Computed values

At the PBEsol ΔSCF on r²SCAN+rVV10 geometries level, a surface Co atom (bonded to 9 Co, and to C of the adsorbate; 0.1 Å above the adsorbate-free surface's top heavy atom; one of 3 alike) beside reacted AlMe2Cl (split into CH3Al (on Co), CH3 (on Co) and Cl (on Co)) on bare Co(0001) (coverage 1.19 per nm²) (remark: its lab check passed, but had no case like this; other products may be lower; about the mean of a spin-split line) shows a ΔBE(Co 2p3/2) vs. the substrate peak of -0.13 eV.
According to RPBE ΔSCF on r²SCAN+rVV10 geometries, a surface Co atom (bonded to 7 Si, and to S of the adsorbate; 0.2 Å below the adsorbate-free surface's top heavy atom) beside intact adsorbed SOCl2 on clean CoSi2(111) with the surface stacking sequence Si/Co/Si (coverage = 0.91/nm2) (remark: its lab check passed, but had no case like this; at best metastable, as a reacted form is lower) has a ΔBE(Co 2p3/2) vs. the substrate peak of 0.09 eV.